Calculated properties

formula & functional & result \\
\hline
Ga_Si defect at film site 4 of Si/a-Ti$_{0.50}$Si$_{0.50}$ interface sample 15 (coordination environment: 6 Ti, 2 Si) & r2SCAN (our DFT code, on VASP's structure, k points: 4) & segregation energy relative to the bulk -0.81 eV; change in electron Schottky barrier height -0.029 eV \\
substitutional In on Si site 1 (2 Ge and 2 Si neighbors) in layer 3 of the a-Ti$_{0.50}$(Si,Ge)0.50/Si$_{0.5}$Ge$_{0.5}$ interface (sample 9) & DFT-r2SCAN & extra volume due to the impurity atom 6.10 Å^3; residual energy E$_{res}$ after removing the dopant 0.0017 eV; magnitude of the irreversible volume change left after dopant removal 0.64 Å^3 \\
Ge hopping along Si³⁺-O-Si⁴⁺ in amorphous SiO2 with an oxygen vacancy (across 4: Si-O-Si 119°) & DFT-HSE06 & reaction energy of the hop 0.07 eV \\
Σ13(320) CSL boundary in Rh with solute B placed interstitially at site no. 1 & DFT-r2SCAN & per-defect segregation energy -1.21 eV; E$_{GB}$ 0.82 J/m²; excess volume 0.426 Å \\